{"compound": "PtN2O2", "space_group": "#166", "system": "+3% biaxial strain parallel to (0001)", "method": "DFT-LDA", "remark": "doubtful: it relaxed to a cell whose proportions differ from the given one's by over 8%", "strain energy per atom [meV atom⁻¹]": 18.21, "mean in-plane stress σ∥ (positive = tensile) [GPa]": 7.749}
{"compound": "ordered Hf0.5Zr0.5O2", "space_group": "#115", "system": "applied [001]–[110] shear of +4.5%", "method": "r2SCAN meta-GGA", "strain energy per atom [meV atom⁻¹]": 1.608, "shearing stress (τ) [GPa]": 1.096}
{"compound": "ordered Ge0.25Si0.75", "space_group": "#115", "system": "-0.75% biaxial strain parallel to (001)", "method": "rSCAN", "strain energy per atom [meV atom⁻¹]": 1.297, "mean in-plane stress σ∥ (positive = tensile) [GPa]": -1.352}
{"compound": "CMo2", "space_group": "P-3m1", "system": "+0.75% biaxial strain in the (10-10) plane", "method": "PET-OMAD-S (machine-learned potential)", "strain energy per atom [meV atom⁻¹]": 1.879, "mean in-plane stress σ∥ (positive = tensile) [GPa]": 3.358}
{"compound": "Al5P2As2Bi", "space_group": "#160", "system": "-1% biaxial strain parallel to (0001)", "method": "HSEsol", "strain energy per atom [meV atom⁻¹]": 2.457, "mean in-plane stress σ∥ (positive = tensile) [GPa]": -1.627}
{"compound": "beta-PbO", "space_group": "#57", "system": "-1% biaxial strain parallel to (100)", "method": "r2SCAN+rVV10", "strain energy per atom [meV atom⁻¹]": 1.343, "mean in-plane stress σ∥ (positive = tensile) [GPa]": -1.140}
{"compound": "C", "space_group": "#227", "system": "-1.2% biaxial strain parallel to (110)", "method": "SCC-DFTB (tight binding)", "strain energy per atom [meV atom⁻¹]": 7.549, "mean in-plane stress σ∥ (positive = tensile) [GPa]": -18.41}
{"compound": "NbPtCu4", "space_group": "F-43m", "system": "-0.8% biaxial strain in the (110) plane", "method": "MACE-MPA-0 (machine-learned potential)", "strain energy per atom [meV atom⁻¹]": 1.694, "mean in-plane stress σ∥ (positive = tensile) [GPa]": -2.642}
{"compound": "Ag2B2SeTe3", "space_group": "C2", "system": "-1.5% biaxial strain in the (001) plane", "method": "r2SCAN meta-GGA", "strain energy per atom [meV atom⁻¹]": 2.945, "mean in-plane stress σ∥ (positive = tensile) [GPa]": -1.419}
{"compound": "MgInAlO4", "space_group": "#160", "system": "uniaxially strained by -1% along [0001]", "method": "GGA-PBEsol", "strain energy per atom [meV atom⁻¹]": 0.770, "σ (uniaxial, tension positive) [GPa]": -2.024}
{"compound": "LaBiAl2O6", "space_group": "#146", "system": "+3% biaxial strain parallel to (0001)", "method": "r2SCAN+D4", "strain energy per atom [meV atom⁻¹]": 25.90, "mean in-plane stress σ∥ (positive = tensile) [GPa]": 12.12}
{"compound": "MgZn2In2Se6", "space_group": "#1", "system": "-2% biaxial strain parallel to (100)", "method": "GGA-PBEsol", "strain energy per atom [meV atom⁻¹]": 4.428, "mean in-plane stress σ∥ (positive = tensile) [GPa]": -1.391}